Calculated properties

Task: estimate the r2SCAN result for In2O3 (space group C2/m) (biaxial ε∥ = -1%, (100) plane).
Answer: mean electron mass 0.19 m_e
Experiment gives unstrained In2O3 (cubic, Ia-3) an electron mass of 0.3 m_e.